When Na2Cd(SO4)2 in C2/c is calculated with r²SCAN+rVV10, the density-of-states mass of the electrons is 0.56 mₑ, the density-of-states mass of the holes is 5.37 mₑ, the electrons' least distance to the next band, among the states near their edge is 1.34 eV, the electron mass in the lightest direction is 0.47 mₑ, the electron mass in the heaviest direction is 0.64 mₑ and the distance from the electrons' edge to the other spin's is 0.00 eV.
When Cd<sub>3</sub>BeS<sub>4</sub> in #121 is calculated with r2SCAN, the density-of-states mass of the electrons is 0.21 mₑ, the density-of-states mass of the holes is 1.64 mₑ, the electrons' least distance to the next band, among the states near their edge is 1.56 eV, the electron mass in the lightest direction is 0.21 mₑ, the electron mass in the heaviest direction is 0.23 mₑ and the distance from the electrons' edge to the other spin's is 0.00 eV.
When rhombohedral BaTiO<sub>3</sub> in #160 is calculated with r²SCAN+rVV10, the density-of-states mass of the electrons is 3.19 mₑ, the density-of-states mass of the holes is 5.50 mₑ, the electrons' least distance to the next band, among the states near their edge is 0.00 eV, the electron mass in the lightest direction is 1.26 mₑ, the electron mass in the heaviest direction is 1.55 mₑ and the distance from the electrons' edge to the other spin's is 0.00 eV. In experiments on BaTiO3 (phase not stated), the electron mass is 10 m_e (smallest effective mass, slightly oxygen-deficient).
We ran r²SCAN+rVV10 on AgGaSeS in #9 and found that its density-of-states mass of the electrons is 0.14 mₑ, its density-of-states mass of the holes is 0.81 mₑ, its electrons' least distance to the next band, among the states near their edge is 1.51 eV, its electron mass in the lightest direction is 0.14 mₑ, its electron mass in the heaviest direction is 0.16 mₑ and its distance from the electrons' edge to the other spin's is 0.00 eV.